First-principles data

According to HSE06 with spin-orbit coupling where it matters, at 300 K, TeO3 (R-3c) has a m*$_{DOS}$,e (HSE06) of 0.50 mₑ.